Computed values

At the DFT-r2SCAN level, V$_{4}$Mo$_{3}$Al (space group P4/mmm, #123) shows a V 3d partial density of states at the Fermi level per eV per V atom of 0.57, a Mo 4d partial density of states at the Fermi level per eV per Mo atom of 0.37 and an Al 3p partial density of states at the Fermi level per eV per Al atom of 0.24.

According to DFT-r2SCAN, Ti$_{2}$Pd$_{2}$InSb (space group I$\bar{4}$2d, #122) has a volume per atom of 19.6 Å³ per atom.

At the DFT-HSE06 level, CrNiP2 (space group P63/mmc) shows a calculated bandgap energy of 0.00 eV.

At the DFT-r2SCAN level, Mg2Rh3Bi (space group P-3m1) shows a volume per atom of 16.0 Å³ per atom.

According to r²SCAN+rVV10, BaSrCu2 (space group P-6m2) has a reflectivity at 450 nm of 42 %, a reflectivity at 550 nm of 57 %, a reflectivity at 633 nm of 69 % and a reflectivity at 650 nm of 69 %.

According to DFT-r2SCAN, LiHC$_{2}$O$_{2}$ (space group P$\bar{1}$, #2) has a number of electrons in occupied 1s states per H atom of 0.7, a VBM-referenced center of mass of the occupied H 1s partial DOS of -4.99 eV, a number of electrons in occupied 2p states per C atom of 2.4, a VBM-referenced center of mass of the occupied C 2p partial DOS of -4.57 eV, a number of electrons in occupied 2p states per O atom of 4.8 and a VBM-referenced center of mass of the occupied O 2p partial DOS of -2.49 eV.

At the DFT-r2SCAN level, LiVOsSi (space group F$\bar{4}$3m, #216) shows a volume per atom of 12.5 Å³ per atom.

At the DFT-r2SCAN level, SrAlSi$_{2}$ (space group P$\bar{3}$m1, #164) shows a shortest Al–Si bond length of 2.49 Å, a nearest-neighbour Si–Si distance of 2.49 Å and a shortest Sr–Si bond length of 3.15 Å.

According to r²SCAN+rVV10, NiS$_{6}$F$_{2}$ (space group C2/m, #12) has an in-plane electron mass of 5.8 m₀, an electron DOS effective mass of 9.0 m₀, an effective density of states in the conduction band at 300 K of 6.8e+20 per cm³, an energy separation to the next conduction band of the same spin of 0.10 eV, a hole eff. mass of 1.9 m₀ and an in-plane effective mass of holes of 1.6 m₀.

At the DFT-r2SCAN level, CaIr$_{2}$Ge$_{2}$ (space group I4/mmm, #139) shows a shortest Ir–Ge bond length of 2.45 Å and a shortest Ca–Ge bond length of 3.21 Å.

According to DFT-r2SCAN, manganese borohydride (space group P$\bar{4}$n2, #118) has an elastic stiffness constant C$_{11}$ of 36.5 GPa, an elastic stiffness constant C$_{12}$ of 28.5 GPa, an elastic stiffness constant C$_{13}$ of 26.4 GPa, an elastic stiffness constant C$_{33}$ of 47.5 GPa, an elastic stiffness constant C$_{44}$ of 11.1 GPa and an elastic stiffness constant C$_{66}$ of 22.1 GPa.

According to DFT-r2SCAN, Pt$_{3}$B (space group P222$_{1}$, #17) has a reflectivity at 450 nm of 53 %, a reflectivity at 550 nm of 57 %, a reflectivity at 633 nm of 60 % and a reflectivity at 650 nm of 60 %.

At the DFT-r2SCAN level, LaPt$_{2}$In$_{3}$ (space group P6/mmm, #191) shows a shortest Pt–In bond length of 2.80 Å and a shortest La–Pt bond length of 3.40 Å.

According to r²SCAN+rVV10, Sr$_{3}$Rh$_{4}$Bi$_{4}$ (space group I$\bar{4}$3m, #217) has a G of 22.7 GPa, a Young's modulus of 62.3 GPa, a ν of 0.37, a mass density of 8.86 g cm⁻³, an inverse volume compressibility of 80.4 GPa and a universal elastic anisotropy (A$_{U}$) of 0.21.

According to DFT-r2SCAN, Ce$_{2}$PaO$_{6}$ (space group Immm, #71) has a shortest Pa–O bond length of 2.27 Å and a shortest Ce–O bond length of 2.40 Å.

According to DFT-r2SCAN, Dy$_{2}$Rh$_{3}$Si$_{5}$ (space group Ibam, #72) has a mean ε2 over 800–2500 nm (interband only, no Drude term) of 32.

At the r²SCAN+rVV10 shifted to the HSE06 gap level, Cm4Po3S4 (space group C2/m) shows a long-wavelength refractive index of 3.08, an ion-clamped dielectric constant of 9.49, a long-wavelength birefringence of 0.680, a double refraction for 589 nm light of 0.600, a direct optical absorption onset E$_{onset}$ at 1 μm⁻¹ of 1.70 eV and a calculated blueshift of the absorption onset from the bandgap of 0.00 eV.

According to DFT-r2SCAN, LiInAs$_{2}$O$_{7}$ (space group C2, #5) has a number of electrons in occupied 4p states per As atom of 1.2, a VBM-referenced center of mass of the occupied As 4p partial DOS of -4.44 eV, a number of electrons in occupied 2p states per O atom of 5.0 and a VBM-referenced center of mass of the occupied O 2p partial DOS of -2.03 eV.

According to r²SCAN+U, LaMoO$_{4}$ (space group C2/c, #15) has a volume per atom of 13.8 Å³ per atom.

According to DFT-r2SCAN, BaNi2AsP (space group I4mm) has a volume per atom of 19.2 Å³ per atom.

According to DFT-r2SCAN, BaCu$_{2}$Si (space group Pmmn, #59) has an avg. Bader charge (Ba) of 1.17 e, an avg. Bader charge (Cu) of -0.29 e and an avg. Bader charge (Si) of -0.58 e.

At the DFT-r2SCAN level, Ba2Ag3In2 (space group Cmcm) shows a lightness in the CIE L*a*b* color space of 79, a redness (a*) of -1, a CIE 1976 b* coordinate of -1 and a C* of 1.

According to r²SCAN+rVV10 shifted to the HSE06 gap, NaTl$_{2}$AgI$_{4}$ (space group P2/m, #10) has a direct optical absorption onset E$_{onset}$ at 1 μm⁻¹ of 3.24 eV, a calculated blueshift of the absorption onset from the bandgap of 0.44 eV, a direct optical absorption onset E$_{onset}$ at 10 μm⁻¹ of 3.44 eV, a coefficient of direct absorption for 589 nm light of 0.00 per μm and an ideal solar cell efficiency η (thickness L = 0.5 μm, direct absorption) of 3.8 %.

According to DFT-r2SCAN, La7Co2In2 (space group Cmmm) has a Bader volume averaged over La sites of 29.4 Å3, a Bader volume averaged over Co sites of 26.6 Å3 and a Bader volume averaged over In sites of 42.5 Å3.

According to DFT-HSE06, NaGdTe2 (space group R-3m) has a calculated bandgap energy of 1.81 eV.

At the r²SCAN+rVV10 shifted to the HSE06 gap level, K$_{2}$TbDyTe$_{4}$ (space group P2/m, #10) shows a long-wavelength refractive index of 2.51, an ion-clamped dielectric constant of 6.28, a refractive index at 589 nm of 2.81, a long-wavelength birefringence of 0.176, a double refraction for 589 nm light of 0.323 and a direct optical absorption onset E$_{onset}$ at 1 μm⁻¹ of 2.84 eV.

According to r²SCAN+rVV10, K$_{4}$NaPa$_{3}$Se$_{8}$ (space group R$\bar{3}$m, #166) has a number of electrons in occupied 3p states per K atom of 6.0, a centroid of the occupied K 3p PDOS (E$_{F}$ = 0) of -15.07 eV, a number of electrons in occupied 6d states per Pa atom of 2.4, a number of electrons in occupied 5f states per Pa atom of 1.8, a centroid of the occupied Pa 5f PDOS (E$_{F}$ = 0) of -1.09 eV and a number of electrons in occupied 4p states per Se atom of 4.7.

According to r²SCAN+U, Rb$_{2}$Mn$_{3}$O$_{4}$ (space group C2/c, #15) has a shortest Mn–O bond length of 2.03 Å and a shortest Rb–O bond length of 2.84 Å.

At the r²SCAN+rVV10 level, Y$_{8}$SiTe$_{4}$Se$_{3}$ (space group R$\bar{3}$m, #166) shows an unscreened intraband plasma energy of 3.17 eV, a minimum Drude plasma frequency over polarization directions of 2.43 eV, a lowest plasmon energy of 16.24 eV, a solar absorptance of an opaque sample of 54 %, a visible light transmission (VLT) through a 10 nm film of 55 % and a width of the energy range where the principal components of Re ε differ in sign of 0.55 eV.

According to r²SCAN+U, LiHf$_{2}$VF$_{11}$ (space group C2/m, #12) has an avg. spin mag. moment per V (own + induced) of 3 μB.

According to r²SCAN+U, KFeHBP$_{2}$O$_{9}$ (space group P$\bar{1}$, #2) has an electron DOS effective mass of 35 m₀, an effective density of states in the conduction band at 300 K of 5.2e+21 per cm³, an energy separation to the next conduction band of the same spin of 0.00 eV, a hole eff. mass of 12 m₀, a density of states effective mass of holes of 10 m₀ and an effective density of states in the valence band at 300 K of 8.2e+20 per cm³.

According to DFT-r2SCAN, YNiCuSn2 (space group I-4m2) has an ε$_{1}$ at 633 nm of 2.9 and a dielectric loss factor ε″ at 633 nm wavelength of 13.